First-principles data

crystal & case & functional & remark & result \\
\hline
elementary step SiHCl* + * → SiH* + Cl* on Rh(211) & - & rev-vdW-DF2 & this method missed its lab check; no saddle, as the path falls straight to the products; the top lies below the separated reactants or products & activation energy along the proposed path, from the adsorbed reactant -0.05 eV \\
amorphous Si$_{3}$N$_{4}$ slab with NH$_{2}$ and NH densities of 4.3 and 4.3 nm⁻² bearing the N-WCl$_{4}$* species left when WCl$_{5}$ reacts with N-H* and gives off HCl & H2 adsorbed, surface cell area 1.16 nm², p = 10 Pa & transition-state theory on rev-vdW-DF2//r2SCAN+rVV10 & not checked against measurements; one patch of a glass that a learned potential made; the slab has a lower form & log10 θ$_{eq}$ of the intact molecule at 250 °C, neglecting reactions -8.4 \\